{"compound": "CaTeO4", "space_group": "No. 13", "method": "r²SCAN shifted to the HSE06 gap", "refractive index at long wavelengths": 1.86, "electronic permittivity": 3.44, "refractive index at 589 nm": 1.89, "birefringence at long wavelengths": 0.063, "birefringence at 589 nm": 0.070, "Abbe number": 35}
{"compound": "orthorhombic Ga2Se3", "method": "r²SCAN+rVV10", "bulk over shear modulus": 1.60, "longitudinal sound speed [km/s]": 3.69, "transverse sound speed [km/s]": 2.15, "mean sound speed [km/s]": 2.39, "Debye temperature [K]": 244, "minimum lattice thermal conductivity [W/(m K)]": 0.53}
{"compound": "Sc6As2P3S", "space_group": "No. 12", "method": "r²SCAN", "quadrupole coupling size (S) [MHz]": 1.34, "highest NQR line (S) [MHz]": 0.674}
{"compound": "TlSeO4", "space_group": "No. 148", "method": "r²SCAN", "calculated least direct gap with spin-orbit coupling [eV]": 2.84}
{"compound": "NbCuZn11", "space_group": "No. 12", "method": "r²SCAN", "absorption of a small sphere in water (400 to 700 nm) [μm²/μm³]": 8.8, "absorption of a small sphere in water (700 to 1350 nm) [μm²/μm³]": 4.8}
{"compound": "MnFeB", "space_group": "No. 2", "method": "r²SCAN", "plasma frequency [eV]": 2.28, "rms Fermi velocity [×10⁵ m/s]": 2.21, "resistivity times mean free path [×10⁻¹⁶ Ω m²]": 22.1, "lowest plasma frequency [eV]": 1.88, "highest plasma frequency [eV]": 2.51, "resistivity times mean free path along best axis [×10⁻¹⁶ Ω m²]": 18.8}
{"compound": "Ti4VPd", "space_group": "No. 12", "method": "r²SCAN", "largest spin moment within a sphere [μB]": 2.17}
{"compound": "Ta8W2Ru", "space_group": "No. 12", "system": "99Ru Mössbauer spectroscopy", "method": "r²SCAN", "isomer shift against Ru metal (Ru) [mm/s]": 0.01, "quadrupole coupling (Ru) [mm/s]": 0.17, "field gradient Vzz (Ru) [×10²¹ V/m²]": 2.24, "field gradient's asymmetry (Ru)": 0.30}